Within r2SCAN with HSE06 band edges, the Pt_{Si} defect in zincblende Ge0.5Si0.5 (F-43m) (μ_i = μ_i(pure element) for every species) (remark: not checked against measurements) is found to have a defect formation energy E^f for a mid-gap Fermi level of 0.73 eV and a defect charge state q (E_F at midgap) of 0.00 e.
The reaction Zr* + F* + CF3COOH(g) → Zr(CF3COO)* + HF(g) at a top Zr atom (originally bonded to 6 F) on ZrF4 (β polymorph), (100) surface (cell area 1.54 nm²) was studied in RPBE//r2SCAN+rVV10 (remark: not checked against measurements), where its ΔE_uptake of the ligand equals 0.47 eV.
gaseous BMeF2⁺ (doublet, cation of: difluoro(methyl)borane) was studied in ωB97X-D3(BJ) (remark: a structure keeps a stray imaginary mode), where its max. Hirshfeld spin on any one F atom equals 0.10.
Within r2SCAN on r2SCAN+rVV10 geometries, a 180° domain wall of (010) orientation in Hf0.889La0.056Ta0.056O2 in its polar orthorhombic Pca2_1 structure (same tetragonal pattern on both sides, polar layers in registry, one random alloy configuration, 216-site supercell) (remark: not checked against measurements) is found to have a mean barrier for the wall to move one step, held flat (with oxygen staying in its cation tetrahedron) of 85 mJ/m².
Within HSE06 on r2SCAN+rVV10 geometries, a proton bound to oxygen at the 180-degree domain wall on (010) in polar orthorhombic (Pca21) HfO2 (+1 charge state, 4-coordinated O site, defect position (0.25, 0.25, 0.25) in the nonpolar parent cell, 1 defect/53 Å² of wall, tetragonal mode changing sign across the wall with polar layers in register, local Pbca structure) (remark: not checked against measurements; the proton changes its anion as the wall passes; uncorrected for its images' field, which can attract the wall; the defect changes its form as the wall passes) is found to have an absolute energy difference between the two domains of 0.002 eV.
The reaction Sc* + 3 F* + 3 CH4(g) → Sc vacancy + Sc(CH3)3(g) + 3 HF(g) at a top Sc atom (originally bonded to 5 F) on ScF3(100) at its fivefold site (1.62 nm² cell) was studied in HSE06-D3(BJ)//r2SCAN+rVV10 (remark: r2SCAN+rVV10 missed its lab check on which materials etch; the vacancy's form may be peculiar to r2SCAN+rVV10), where its overall reaction energy per atom removed equals 13.61 eV.
Within PBEsol, a V_N defect in the TiN(001)–m-ZrO2(010)–TiN(001) sandwich (topmost electrode plane facing the oxide at interface 1, 5 Ti ligands, N_s = 9.2×10¹³ cm⁻²) (remark: one site in one model; the oxide holds a little charge at the Fermi level; only its sign was checked against measurements) is found to have a shift in electron barrier height (positive if the EWF increases) of -0.05 eV.
Within ωB97M-V//r2SCAN+rVV10, MeNCH2 adsorbed on hydroxylated α-Al2O3(0001), with 15.3 bridging OH per nm² (undissociated, 0.73 molecules/nm²) (remark: not checked against measurements) is found to have an adsorbate binding energy E_b (more negative = stronger binding) of -0.52 eV.
the gas-phase dissociative electron attachment e⁻ + TiCl2(NEtMe) → TiCl(NEtMe)⁻ (rearranged) + Cl was studied in ωB97M-V//ωB97X-D3(BJ) (remark: not checked against measurements), where its thermodynamic threshold (T = 0 K) equals 4.07 eV.
the protonolysis reaction Zn(C2H5)2(g) + HI(g) → Zn(C2H5)I(g) + C2H6(g) was studied in ωB97M-V//ωB97X-D3(BJ), where its ΔH_rxn at 298 K equals -187.5 kJ mol⁻¹, its reaction Gibbs energy Δ_rG at 100 °C and 1 bar equals -185.9 kJ mol⁻¹, its reaction Gibbs energy Δ_rG at 200 °C and 1 bar equals -185.4 kJ mol⁻¹, its reaction Gibbs energy Δ_rG at 300 °C and 1 bar equals -184.8 kJ mol⁻¹ and its reaction Gibbs energy Δ_rG at 400 °C and 1 bar equals -184.0 kJ mol⁻¹.
Within r2SCAN+rVV10, P21/c ZrO2 co-doped with 3.12% Sc on the cation sublattice and 1.56% F on the anion sublattice (zero stress, one Zr31ScO63F special quasirandom structure (SQS)) is found to have an ε_r^S (static, mean) of 19.5, a smallest principal static relative permittivity, strain-clamped of 16.0, an intermediate principal static dielectric constant at constant strain of 20.5 and a greatest principal value of the static relative permittivity tensor at zero strain change of 22.0.
A free-standing [110] NW (diameter 1.51 nm) of cubic Ag (Fm-3m) (30 atoms/cell, 300 K, I ∥ wire axis) was studied in PBEsol + non-self-consistent spin-orbit coupling on rescaled r2SCAN geometries (remark: not checked against measurements), where its G_ball equals 21.7 G₀, its ballistic electrical conductance divided by cross-section area equals 0.966 ×10¹⁵ S/m², its ballistic conductance per unit area relative to bulk equals 1.04 and its (σ/τ)/(σ/τ)_bulk at equal constant τ equals 0.906.